Calculated properties

We ran r2SCAN meta-GGA on InNbP2O8 (space group C2/m) and found that its average atomic basin volume of indium from Bader analysis is 31.1 Å^3, its average atomic basin volume of niobium from Bader analysis is 8.8 Å^3, its average atomic basin volume of phosphorus from Bader analysis is 2.9 Å^3 and its average atomic basin volume of oxygen from Bader analysis is 16.7 Å^3.
When PtV15 (space group Pm-3m) is calculated with r2SCAN meta-GGA, the nearest-neighbour V–V distance is 2.54 Å and the first-neighbor distance r(V–Pt) is 2.64 Å.
We ran r2SCAN meta-GGA on ZnBa2O3 (space group C2/c) and found that its hole effective mass along [100] is 1.2 m_0, its effective hole mass along the ab-plane normal is 19 m_0 and its hole mass along the b-axis is 36 m_0.
When AlPt3O8 (space group R-3m) is calculated with r2SCAN+rVV10, the avg. Bader charge (Pt) is 1.69 e, the avg. Bader charge (Al) is 2.57 e and the avg. Bader charge (O) is -0.95 e.